Computed values

CdAuP3 (C2/m, monoclinic) by SevenNet-l3i5 (machine-learned potential) -> bulk modulus 63 GPa
BaAsBr(010) (Cc, monoclinic), 9.8 Å film by HSE06 (remark: doubtful: the cells may differ in a second way, such as a distortion that only some of them made, so their differences needn't come from the stated change) -> ionization energy 3.87 eV
Pt2Mo-type VNi2 (Immm), (110) surface, 6.1 Å film by PBEsol -> work function 4.95 eV
Fe3NiB2(110) (Fmm2, orthorhombic), 3.6 Å film by LDA -> density of states within about 0.2 eV of the Fermi level 0.734 states/eV per atom, spin polarisation near the Fermi level -35.87 %, largest spin moment on one atom 2.433 μB
orthorhombic AgInS2(010), 16.3 Å film by SCAN (remark: doubtful: it includes the strain energy of another functional's geometry) -> surface energy 0.42 J/m2
YCo2Ge2 (I4/mmm, tetragonal), neutral Co antisite on the Ge site (Co_Ge), 25-atom cell by LDA (remark: doubtful: the average over energy may be far from the value at the Fermi level itself, and can even change the other way) -> density of states within about 0.4 eV of the Fermi level 0.801 states/eV per atom
SrAlGe, (11-20)-cut slab, about 11 Å thick (on the ordered crystal's own axes) by r2SCAN -> density of states within about 0.2 eV of the Fermi level 0.394 states/eV per atom
SnPtSe4 (P-3m1), Fe substituting for Sn, 1 in 4 by rev-vdW-DF2 (remark: doubtful) -> density of states within about 0.4 eV of the Fermi level 0.315 states/eV per atom
CdZn2S3(100) (I-4m2, tetragonal), 7.9 Å film by PBE -> surface energy 0.37 J/m2
MgAl2 (Cmcm), Cd substituting for Al (next to 6 Al and 6 Mg), 1 in 24 by PET-OMat-S (machine-learned potential) -> substitution energy 0.06 eV
ordered W0.5Mo0.5Si2, (100)-cut slab, about 8 Å thick ({001} on the underlying tetragonal axes), with Al for the outermost Si by AM05 -> density of states within about 0.2 eV of the Fermi level 0.781 states/eV per atom
GeSi4C (P3m1) by PBEsol -> bulk modulus 97 GPa
Nb2W2S5TeSe2 (Pm) by PBE+D3(BJ) -> volume 19.6 Å³/atom
In2GaSb3 (I-4m2, tetragonal) by PBE -> lattice constant a 4.579 Å, lattice constant c 19.66 Å
ordered In0.4Al0.6As(100) (Imm2, orthorhombic), 4.1 Å film by PBEsol -> surface energy 0.58 J/m2
Sc8AlGaN10 (R-3m, rhombohedral) by PBE (remark: doubtful: the cell and its end members may not have kept one structure) -> energy of mixing from Sc4GaN5 and Sc4AlN5 in the R-3m structure 0.806 meV/atom
ordered TiGe0.5Si1.5 (P2/c, monoclinic) by PBEsol -> lattice constant a 4.817 Å, lattice constant b 8.268 Å, lattice constant c 4.921 Å, density 4.905 g/cm³, mean distance to the nearest neighbour 2.550 Å, β of the conventional cell 119.2 °
epsilon-FeSi-type NiSi, substitutional Al on the Ni site (Al_Ni), 12.5% Al by r2SCAN -> density of states within about 0.4 eV of the Fermi level 0.400 states/eV per atom
ordered Zr1.5Ti0.5N(010) (Amm2, orthorhombic), 3.8 Å film by PBE -> surface energy 2.10 J/m2
Ga3P2As (I-4m2), (100) surface, 5.8 Å film by SCAN -> computed smallest direct gap 0.994 eV
Na3AsSe3 (P2_13, cubic), substitutional I on the Se site (I_Se), 1 in 12 by PBEsol -> net spin moment of the cell 1 μB, largest spin moment on one atom 0.231 μB
BN (P-6m2, hexagonal), 2D slab, 2 layers by LDA -> cleavage energy 0.16 J/m2
ordered RuGe0.5Si0.5 (P2_1, monoclinic), substitutional Mn on the Ru site (Mn_Ru) (next to 3 Ge, 6 Ru and 4 Si), 1 in 16 by PBE -> lattice constant a 4.803 Å, lattice constant b 4.809 Å, lattice constant c 4.812 Å, mean distance from the doped site to its 13 nearest neighbours 2.730 Å, change in volume per atom -0.505 %
hexagonal WC (P-6m2, hexagonal), substitutional Cl on the C site (Cl_C), 1 in 18 by PBEsol -> lattice constant a 2.921 Å, lattice constant c 2.848 Å, mean distance from the doped site to its 6 nearest neighbours 2.307 Å, change in volume per atom 1.978 %
ordered Ga0.5Al0.5(100) (C2/m, monoclinic), 18.9 Å film by PBEsol (remark: doubtful: the k-mesh, or the interpolation on it, may be too coarse) -> density of states within about 0.2 eV of the Fermi level 0.373 states/eV per atom
Al4PAs2Sb (Pmm2, orthorhombic) by PBEsol+D3(BJ) -> volume 23.1 Å³/atom
ordered Sn0.5Si0.5O2 (P2_1, monoclinic) by PBEsol -> formation energy -2.11 eV/atom
Sn2SeTe (C2/m), sheet, 2 layers by HSE06@PBE -> computed smallest direct gap 1.045 eV
TiTa3O8 (P2/m) by PBE -> volume 11.7 Å³/atom
Ag5Al (P2/m, monoclinic) by PBE -> volume 17.4 Å³/atom
cubic CdSe(110) (F-43m, cubic), 12.9 Å film by PBEsol -> surface energy 0.34 J/m2
InAl5N6 (Cm, monoclinic), neutral missing N atom (v_N) (site 6 of 6), 36-atom cell, from the pure elements by PET-OMat-S+D3(BJ) (machine-learned potential) -> formation energy 3.53 eV